Ta<sub>4</sub>N<sub>5</sub> (space group I4/m, no. 87), Sc<sub>Ta</sub> defect, Δμ<sub>i</sub> ≤ 0 and vacancy E<sub>f</sub> ≥ 0 as the only bounds on the rich limits, no limits from other compounds / optB86b-vdW on r2SCAN geometries (remark: not checked against measurements) / defect formation energy of dissolved Sc, Ta-rich chemical potentials, bulk Sc reference -1.78 eV / defect formation energy of dissolved Sc, N-rich chemical potentials, bulk Sc reference -4.33 eV
added Ti atom in a-SiN:H (H content 20 at.%), defect charge +1, E<sub>F</sub> at mid-gap, mean over cells (lowest-energy site in each) / r2SCAN+rVV10 on r2SCAN geometries (remark: not checked against measurements; the glass is a bond-switching model) / dissolution energy relative to bulk Ti -0.68 eV / solution energy relative to a free Ti atom -5.56 eV
WC (space group P-6m2), interstitial Zn / DFT (r2SCAN) (remark: not checked against measurements) / dissolution energy of Zn, referenced to bulk Zn 7.33 eV
amorphous LaAlO3, one H2O molecule, at one cell's lowest site, centred 2.26 Å from the nearest atom of the undisturbed glass, closest contact H to O 1.44 Å / rev-vdW-DF2 on r2SCAN+rVV10 geometries (remark: not checked against measurements; a learned potential made the glass; for the intact gas, which may also react with the glass; a lower site may be missing) / solution energy E<sub>sol</sub> (gas-phase reference, negative = bound) -0.54 eV
rhodium monosilicide (RhSi) (space group Pnma, no. 62), Au<sub>i</sub> defect / optB86b-vdW on r2SCAN geometries (remark: not checked against measurements; it pushes an atom of Rh off its site) / dissolution energy of Au, referenced to bulk Au 3.61 eV
MoC (space group P-6m2), Mn on C's site, rich limits set by the pure elements or spontaneous vacancies, ignoring other compounds / optB86b-vdW on r2SCAN geometries (remark: not checked against measurements) / defect formation energy of dissolved Mn, Mo-rich chemical potentials, bulk Mn reference 3.90 eV / defect formation energy of dissolved Mn, C-rich chemical potentials, bulk Mn reference 4.35 eV
columbium carbide (NbC) (space group Fm-3m, no. 225), N at a vacancy trap on the C sublattice, N coordinated by 6 Nb, vacancy formation energy included, N from NH<sub>3</sub> releasing H<sub>2</sub>, removed C referenced to elemental C / PBEsol on rescaled r2SCAN geometries (remark: not checked against measurements; the defect's cell may have distorted, which slightly raises its energy) / heat of solution without zero-point correction 0.15 eV / heat of solution with the ZPE correction calculated in r2SCAN -0.29 eV
an extra Pt atom in amorphous InGaZnO4, charge +4, Fermi level at mid-gap, mean over cells' lowest sites / PBEsol on r2SCAN geometries (remark: not checked against measurements; a learned potential made the glass) / dissolution energy relative to bulk Pt 0.92 eV / solution energy relative to a free Pt atom -5.49 eV
titanium disilicide (TiSi<sub>2</sub>) (space group Cmcm, no. 63), N<sub>i</sub> defect, most favorable position, N surrounded by 3 Si and 2 Ti atoms, supplied by NH<sub>3</sub> decomposition with H<sub>2</sub> evolution / RPBE on rescaled r2SCAN geometries (remark: not checked against measurements) / heat of solution without zero-point correction 2.29 eV / heat of solution with the ZPE correction calculated in r2SCAN 1.90 eV
TiSi (space group Pnma), In on Ti's site / DFT (r2SCAN) (remark: not checked against measurements) / solution energy of In relative to bulk In and bulk Ti 4.28 eV
an extra Mg atom in amorphous TaN, relaxed from the largest voids, mean over sites / PBEsol on r2SCAN geometries (remark: not checked against measurements; a learned potential made the glass; an estimate, as the glass settled further at some sites) / dissolution energy relative to bulk Mg 0.13 eV
Ta<sub>2</sub>AlC (space group P6<sub>3</sub>/mmc, no. 194), La<sub>Al</sub> defect / optB86b-vdW on r2SCAN geometries (remark: not checked against measurements) / solution energy of La relative to bulk La and bulk Al 3.25 eV
interstitial Ni in amorphous Hf<sub>2</sub>Si<sub>2</sub>O<sub>5</sub>N<sub>2</sub>, defect charge +3, E<sub>F</sub> at mid-gap, mean over cells (lowest-energy site in each) / PBEsol on r2SCAN geometries (remark: not checked against measurements; a learned potential made the glass; charge or spin leaves the guest in some cells) / dissolution energy relative to bulk Ni 3.86 eV / solution energy relative to a free Ni atom -1.60 eV
extra nickel atom in phosphosilicate glass with a 1:8 P-to-Si ratio, defect charge +2, E<sub>F</sub> at mid-gap, mean over cells (lowest-energy site in each) / DD-PBE0 on r2SCAN geometries (remark: not checked against measurements; the glass is a bond-switching model) / solution energy relative to a free Ni atom -2.20 eV
ScAl (space group Pm-3m), Ga on Sc's site / optB86b-vdW on r2SCAN geometries (remark: not checked against measurements) / solution energy of Ga relative to bulk Ga and bulk Sc 1.06 eV
an extra Li atom in amorphous Ti37Al27C36, relaxed from the largest voids, mean over sites / PBEsol on r2SCAN geometries (remark: not checked against measurements; a learned potential made the glass; an estimate, as the glass settled further at some sites) / dissolution energy relative to bulk Li 0.16 eV